DFT results

[r2SCAN+rVV10] trigonal W3Se2Te4 in P3m1, #156, N_{Se} (site 2 of 2), sublattice concentration 1/8 (remark: doubtful: the moment doesn't fit the electron count, so bands are partly filled on this k-mesh): net magnetic moment of the simulation cell (spin only) = 0.717 Bohr magnetons, max. atomic spin moment ms = 0.101 Bohr magnetons
[LDA] MnS in I-4m2, Cl substituting for S, 1 in 16 (remark: doubtful): net magnetic moment of the simulation cell (spin only) = 0.001 Bohr magnetons, max. atomic spin moment ms = 4.290 Bohr magnetons